First-principles data

crystal; system; theory; remark; log10(reaction probability per collision from the gas) at 300 °C, site blocking by the layer ignored
elementary step CH3OH* → CH2OH* + H* on F-covered Rh(111) with 11.9 preadsorbed F atoms per nm²; periodic surface cell of 1.01 square nanometres; harmonic transition-state theory on RPBE//rev-vdW-DF2; "the barrier may be too high, as the path starts above the reactants' lowest state; any barrier to entering the layer is left out; only an estimate, as no saddle converged"; -17.4
elementary step AlH3(N(CH3)3)(ads) → AlH3(ads) + N(CH3)3(ads) on Mo(110) bearing a Br precoverage of 5.3 nm⁻²; periodic surface cell of 1.12 square nanometres; harmonic transition-state theory on rev-vdW-DF2; "this method missed its lab check on clean surfaces' barriers; the layer rearranges into a higher form than its reference, and a lower one may exist; only an estimate, as no saddle converged; may be too fast, as any rise to the separated fragments isn't counted"; 0.0
CH3CH2OH* → CH3CHOH* + H* on Ir(111) already carrying 2.9 × 10¹⁴ CH2CHCH2/cm²; periodic surface cell of 1.03 square nanometres; harmonic transition-state theory on rev-vdW-DF2; "this method missed its lab check on clean surfaces' barriers; any barrier to entering the layer is left out"; -5.5
CH3OH* → CH3O* + H* on Ru(0001) at a MeCp precoverage of 1.9 nm⁻²; periodic surface cell of 1.59 square nanometres; harmonic transition-state theory on RPBE//rev-vdW-DF2; any barrier to entering the layer is left out; -8.7